Computed values

## rhombohedral zirconium monochloride (space group R3̄m, rhombohedral)
optB88-vdW results
mean Fermi velocity: 2.079 10⁵ m/s

## PdPt3 (space group Pm-3m), +3.6% shear strain between [110] and [001]
GGA-PBEsol results
remark: doubtful
mean Fermi velocity: 2.958 10⁵ m/s